DFT results

YScCu2O2TeSe [Imm2] by PBEsol => ΔEf -1.9 eV per atom
Au4Ag5In [C2/m] by PBEsol => ΔEf -0.1 eV per atom
SiTeI [C2/m] by LDA => ΔEf -0.3 eV per atom
Ba2Pt5Au5 [Pmmm] by HSE06 => ΔEf -0.6 eV per atom
SnZnSe2 [P63mc] by rVV10 => ΔEf -0.4 eV per atom
Ti5VIr6 [Immm] by PBEsol => ΔEf -0.8 eV per atom
B4AlP3As2 [Imm2] by LDA => ΔEf -0.2 eV per atom
Ba3TaN3 [Cmcm] by LAK (remark: doubtful: it includes the strain energy of another functional's geometry) => ΔEf -1.0 eV per atom